1. Ti₂In₅, (100)-oriented film, roughly 10 Å in thickness, outermost In sites occupied by Cd: HSE06 magnetic moment per atom 0.39 μB/atom
2. Zr4Ru7Si6 [Im-3m], Ta substituting for Zr, 1 in 8: r²SCAN+SOC substitution energy 1.25 eV
3. Pb₂AlNbO₆ [Fm3̄m, cubic], tin-for-lead substitution (Sn_{Pb}), substituted fraction x = 1/8: HSE06 cell length a 7.848 Å, average distance from the impurity site to the 12 nearest atoms 2.797 Å, relative variation of the volume per atom 0.724 %
4. MoPd2 [Cmcm], (100) surface, 12.3 Å film: r2SCAN computed band-gap energy 0.00 eV
5. Sr₂TiPtO₆ [I4/m, tetragonal], (100) face, 8.2 Å slab: r2SCAN surface energy per unit area 1.45 J m-2
6. ScTi₄Ir₅ [P4/mmm, tetragonal], (110) face, 8.3 Å slab: r2SCAN surface energy per unit area 2.23 J m-2
7. SnGe3Si [Cm], Al substituting for Ge (site 4 of 6), 1 in 18: r2SCAN (remark: doubtful) substitution energy 0.08 eV
8. Y₂Ru₄BCP₂ [C2/m, monoclinic]: r2SCAN mean bond length at the C site for 2-fold coordination 1.853 Å, mean bond length at the B site for 2-fold coordination 1.916 Å